compound & symmetry & system & method & remark & result \\
\hline
Na$_4$Ta$_3$NbO$_{12}$ & Im$\bar{3}$m & - & PBEsol & doubtful & average electron effective mass 0.40 m₀ \\
SrMgZnGa$_2$ & I$\bar{4}$m2 & - & PBEsol & - & E$_f$ -0.35 eV per atom \\
CaAgAsO$_4$ & I$\bar{4}$ & - & MACE-MPA-0 (machine-learned potential) & - & bulk modulus 45 GPa \\
In$_2$Ga$_2$AlP$_5$ & I$\bar{4}$m2 & - & optB88-vdW & - & atomic volume 23.4 Å^3/atom \\
Ti3AsN2 & P63/mmc & on the lattice of Ti3AuN2 & HISS+SOC & doubtful: the average over energy may be far from the value at the Fermi level itself, and can even change the other way & DOS within ~0.4 eV of E$_F$ 0.483 states/eV per atom \\
cubic inverse perovskite Sr$_3$SiO & - & - & PBEsol & - & bulk modulus 52 GPa \\
ZnGaAlSeS$_2$Te & P1 & - & HSE06 & - & E$_f$ -0.83 eV per atom \\
Cs$_2$Na$_3$LiBiAs & Pm & - & PBEsol & - & bulk modulus 13 GPa \\
MgPtPd$_2$ & P4/mmm & biaxially strained by -2% in the (001) plane & HSE06 & - & atomic volume 15.0 Å^3/atom \\
PF$_5$ & P6$_3$/mmc & under 0.5 GPa pressure & HSE06+D3 & without LO-TO splitting & highest optical phonon frequency at Γ 1010 cm-1 \\
Pt3Al & R-3m & - & HSE12s & - & theoretical band gap E$_g$ 0.00 eV \\
AgTi$_4$ & I4/mmm & +3% shear, axes [100] and [001] & r2SCAN+rVV10 & - & DOS within ~0.2 eV of E$_F$ 1.192 states/eV per atom; elastic strain energy 3.407 meV atom⁻¹; σ$_{shear}$ 2.202 GPa \\
TaAlC$_2$ & P4/mmm & - & SevenNet-0 (machine-learned potential) & - & E$_f$ -0.20 eV per atom \\
Ti$_3$HfAl$_8$ & P3m1 & - & r2SCAN+SOC & - & theoretical band gap E$_g$ 0.00 eV \\
VCrIr$_3$Ni$_3$ & P$\bar{6}$m2 & - & mBEEF & - & magnetic moment per atom 0.43 μ_B/atom \\
Pd$_3$FeZn$_2$ & P4/mmm & - & PBEsol & - & bulk modulus 175 GPa \\
MgLu$_3$O & Pm$\bar{3}$m & - & PBEsol & without LO-TO splitting & highest optical phonon frequency at Γ 379 cm-1 \\
Cu$_7$Ge & Fm$\bar{3}$m & - & HSE12s & - & atomic volume 12.4 Å^3/atom \\
ReRh$_2$ & Cmcm & biaxially strained by +1% in the (010) plane & SevenNet-0 (machine-learned potential) & - & atomic volume 14.5 Å^3/atom \\
PdNi$_2$Al & P4/mmm & - & WC & - & DOS within ~0.2 eV of E$_F$ 1.011 states/eV per atom; average electron speed at the Fermi level 2.432 10⁵ m/s; spin polarization near the Fermi level -24.23 %; largest atomic spin magnetic moment 0.218 μB \\
IrAsTe & Pmn2$_1$ & - & r2SCAN & - & lowest optical-branch frequency at the BZ center (negative for an imaginary mode) 99.30 cm-1 \\
VFeRhPt & Pmmm & +1% axial strain in the [001] direction & r2SCAN & doubtful & atomic volume 13.7 Å^3/atom \\
K$_2$Rb$_2$SSe & P4mm & - & LDA & - & E$_f$ -1.05 eV per atom \\
CaIrGaSi & R3m & in the CaIrGaAl lattice & r2SCAN & - & phonon-limited basal-plane resistivity at room temperature 21.55 μΩ cm; phonon-limited resistivity along the c axis at room temperature 51.44 μΩ cm; λ 0.623; electronic MFP λ$_e$ (T = 300 K) 5.572 nm \\
MgCdHg$_2$Te$_4$ & Cm & - & MGGAC & - & average electron effective mass 0.11 m₀ \\
SrCaLi$_2$P$_2$ & P$\bar{3}$m1 & - & PBEsol & - & Debye temperature from elastic constants 458.6 K \\
YAg$_4$Zn$_2$ & I4/mmm & - & AM05 & doubtful: it includes the strain energy of another functional's geometry & E$_f$ -0.20 eV per atom \\
Na$_2$AcScSe$_4$ & P2/m & - & HSE06 & - & theoretical band gap E$_g$ 2.58 eV \\
L12 TaIr3 & Pm-3m & at 8 GPa & rSCAN & - & DOS within ~0.2 eV of E$_F$ 0.308 states/eV per atom; average electron speed at the Fermi level 6.794 10⁵ m/s \\
InGa$_5$Se$_5$S & Cm & - & rVV10 & - & theoretical lowest direct bandgap 0.300 eV \\
LaPtSi & I41md & - & HSEsol & without LO-TO splitting & highest optical phonon frequency at Γ 336 cm-1 \\
Ti$_6$CO$_2$ & P$\bar{3}$1m & - & r2SCAN & - & lattice parameter a 5.183 angstrom; unit-cell edge length c 4.785 angstrom; theoretical density 4.941 g/cm³; average distance from each atom to its closest neighbor 2.096 angstrom \\